crystal, symmetry, method, result
MnTaO4, Pc, DFT (PBE), magnetic moment per atom 0.00 Bohr magnetons per atom
rhombohedral KGdTe2, R-3m, r²SCAN+rVV10, magnetic moment per atom 0.00 Bohr magnetons per atom
cubic K2GeBr6, Fm-3m, HSE06+D3, calculated electronic band gap 1.57 eV
cubic MnPuF6, Fm-3m, r²SCAN+U, E_f -3.50 eV/atom
orthorhombic ZnVO3, Cmcm, r²SCAN+U, calculated minimum direct energy gap 2.34 eV
monoclinic K2Pt2In, C2/c, DFT (r2SCAN), volume 26.9 Å³/atom
tetragonal Ba2V5O9, P4/mmm, DFT (PBE), maximum magnetic moment on an individual atom 0.21 μB; J_s 0.00 T; Fermi-level spin polarization magnitude 0.0 %
trigonal BaSrI3, P3m1, r²SCAN+rVV10, magnetic moment per atom 0.00 Bohr magnetons per atom